Within DFT (r2SCAN), hydrogen interstitial in a-InGaZnO₄ (charge -1, with H bonded to Ga at 1.55 Å, and 2.72 Å from the nearest O) (remark: a learned potential made the glass; this method's wavenumbers just missed their lab check) is found to have a frequency of the highest harmonic H mode of 1938 1/cm and a Bader atomic charge of H of -0.38 e.